TiFePt$_{2}$, slab cut parallel to the (100) plane, about 8 Å thick ({110} on the underlying tetragonal axes), with Ru for the outermost Fe
functional: DFT (r2SCAN)
remark: doubtful
electronic DOS in a window of about ±0.2 eV centered on the Fermi energy: 0.648 states/eV per atom
spin polarization near the Fermi level: -28.89 %
largest atomic spin magnetic moment: 3.014 Bohr magnetons

BaLa$_{4}$ [I4/mmm, no. 139]
functional: hybrid DFT (HSE06)
theoretical energy band gap: 0.00 eV

MoPt2-type WPt$_{2}$, (010) slab, 3.9 Å film
functional: DFT-PBEsol
vacuum work function: 5.49 eV

Fe$_{3}$Se$_{4}$ (triiron tetraselenide) [R$\bar{3}$, no. 148]
functional: DFT-PBEsol
unit cell dimension a: 9.014 Å
c: 10.16 Å

CuPbF$_{6}$ [P$\bar{1}$, no. 2], point defect Au$_\text{Cu}$, 1 in 4
functional: MS0
remark: doubtful: it includes the strain energy of another functional's geometry
substitution energy: 3.44 eV

PtPdNi$_{2}$ [P4/mmm, no. 123], point defect Vac$_\text{Ni}$ (q = 0), 32-atom cell
functional: DFT (r2SCAN)
remark: doubtful
total spin moment per cell: 18.22 Bohr magnetons

CuS$_{2}$C$_{2}$O$_{6}$F$_{6}$ [P$\bar{1}$, no. 2], 2D sheet, 2 layers
functional: HSE06+D3(BJ)
theoretical energy band gap: 3.90 eV

HfZr2V2N5 [R-3m], neutral Hf vacancy, 40-atom cell, from the pure elements
functional: vdW-DF2
remark: doubtful: it includes the strain energy of another functional's geometry
E$_{f}$: 0.89 eV

HfMoN$_{2}$ [Pnma, no. 62], (100) slab, 13.6 Å film
functional: DFT-PBEsol
electronic DOS in a window of about ±0.2 eV centered on the Fermi energy: 0.360 states/eV per atom

Fe$_{2}$PtNi [I$\bar{4}$m2, no. 119], (100) slab, 3.7 Å film
functional: HSEsol
electronic DOS in a window of about ±0.2 eV centered on the Fermi energy: 0.390 states/eV per atom
spin polarization near the Fermi level: -42.43 %
largest atomic spin magnetic moment: 3.410 Bohr magnetons

ScBr$_{3}$ (scandium tribromide) [R$\bar{3}$, no. 148]
functional: r²SCAN+D3(BJ)
unit cell dimension a: 6.668 Å
c: 18.82 Å
density ρ: 3.914 g cm⁻³
mean nearest-neighbour (NN) spacing: 2.646 Å
mean interlayer spacing ⟨d⟩: 6.272 Å
experiment: a = 6.656, c = 18.803 Å (BiI3 type), density 3.914 g/cm³

kesterite copper zinc tin sulfide, point defect Te$_\text{Zn}$, 1 in 4
functional: PET-OMat-S (machine-learned potential)
substitution energy: 3.25 eV

Zr$_{3}$V$_{3}$C [Fd$\bar{3}$m, no. 227], point defect Mo$_\text{V}$ (site 1 of 2), 1 in 12
functional: DFT (r2SCAN)
electronic DOS in a window of about ±0.4 eV centered on the Fermi energy: 1.131 states/eV per atom

ZnAl2O4 spinel [Fd-3m], Ti substituting for Zn, 1 in 8
functional: DFT (r2SCAN)
remark: doubtful
largest atomic spin magnetic moment: 1.402 Bohr magnetons

Mo2V2Se7Te [Cm], Sc substituting for V (next to 4 Se and 2 Te), 1 in 4
functional: PBEsol+DMFT
max. long-lived d moment (PM state): 0.841 Bohr magnetons
maximum instantaneous local moment of a d shell: 2.006 Bohr magnetons

beta-InSe [P63/mmc], Ir substituting for In, 1 in 16
functional: r²SCAN+rVV10
remark: doubtful
substitution energy: 3.02 eV

U2RhC2 [I4/mmm], (001) surface, 18.5 Å film
functional: PBEsol+SOC
remark: doubtful
surface energy σ: 2.30 J m-2

NiAu$_{6}$Cu$_{5}$ [Immm, no. 71], (001) slab, 6.0 Å film
functional: DFT (r2SCAN)
vacuum work function: 4.94 eV

YTi$_{2}$S$_{4}$I [P4/mmm, no. 123]
functional: DFT-PBEsol
single-crystal elastic constant C33: 86.49 GPa
single-crystal elastic constant C44: 14.92 GPa
ν$_{H}$: 0.292
longitudinal sound speed in the polycrystalline material: 5.318 km/s
polycrystalline shear wave velocity: 2.885 km/s
θ$_{D}$ from elastic constants: 329.9 K

LaRu2GeP [I4mm]
functional: PET-OMat-S (machine-learned potential)
bulk modulus: 118 GPa

CoCu2 [P-6m2]
functional: hybrid DFT (HSE06)
net magnetization: 0.63 μ_B/atom

ordered Sb$_{2}$S$_{0.5}$Te$_{2.5}$ [Pm, no. 6]
functional: DFT (r2SCAN)
remark: doubtful: it includes the strain energy of another functional's geometry
ΔH$_{f}$: -0.13 eV/atom

Ti$_{2}$Ni$_{2}$Al [P4/mbm, no. 127]
functional: SevenNet-l3i5 (machine-learned potential)
bulk modulus: 150 GPa

Sc2HfPd9 [P4/mmm], neutral Pd vacancy (site 1 of 4), 24-atom cell, from the pure elements
functional: PET-OMat-S (machine-learned potential)
E$_{f}$: 2.07 eV

Ba$_{2}$BiTaO$_{6}$ [R$\bar{3}$, no. 148], point defect La$_\text{Ta}$, 1 in 4
functional: r²SCAN+D3(BJ)-ATM
substitution energy: 3.82 eV

Ti$_{3}$W$_{2}$Zn [P4/mmm, no. 123], (110) slab, 4.5 Å film
functional: HSEsol
vacuum work function: 4.62 eV

MgY$_{4}$Ga$_{3}$ [P4/mmm, no. 123]
functional: DFT (r2SCAN)
unit cell dimension a: 5.101 Å
c: 7.236 Å

ZrPtSSe$_{3}$ [Pm, no. 6], 2D sheet, 1 layer
functional: rVV10
electron effective mass: 0.41 m_0

Pd$_{6}$Cu$_{2}$Ge [C2/m, no. 12]
functional: v2-sregTM
electronic DOS in a window of about ±0.2 eV centered on the Fermi energy: 0.465 states/eV per atom

B2 ScZn, (110) slab, 11.7 Å film
functional: DFT (r2SCAN)
electronic DOS in a window of about ±0.2 eV centered on the Fermi energy: 0.894 states/eV per atom

AgAuAs$_{2}$O$_{4}$ [Pm, no. 6]
functional: HSE06+D3(BJ)
remark: doubtful: it includes the strain energy of another functional's geometry
ΔH$_{f}$: -0.62 eV/atom

MnAl$_{12}$ [Im$\bar{3}$, no. 204]
functional: optPBE-vdW
electronic DOS in a window of about ±0.4 eV centered on the Fermi energy: 0.310 states/eV per atom